the reaction MoI4(g) + 1/2 Si2H6(g) → Mo(s) + SiI4(g) + 3/2 H2(g) | ωB97M(2) with measured sublimation enthalpies (remark: the same calculation in ωB97M-V missed its lab check) | ΔrH(298 K): -2.32 eV
the reaction RhCp(CO)2(g) + 23/6 O3(g) → Rh(s) + 2/3 CpH(g) + 5/3 CO2(g) + 2 CO(g) + 23/6 O2(g) + 1/2 H2O(g) | ωB97M-V with measured sublimation enthalpies (remark: this method missed its lab check) | ΔrH(298 K): -15.32 eV
reaction RuOF4(g) + 1/3 Al(CH3)3(g) → Ru(s) + 1/3 AlF3(g) + CF2O(g) + H2(g) + HF(g) | ωB97M-V with measured sublimation enthalpies (remark: this method missed its lab check) | ΔrH(298 K): -5.83 eV
the reaction Ir(C2H4)2Cp(g) + 20 N2O(g) → Ir(s) + 9 CO2(g) + 9/2 H2(g) + 20 N2(g) + 2 H2O(g) | CCSD(T) with measured sublimation enthalpies | ΔrH(298 K): -61.63 eV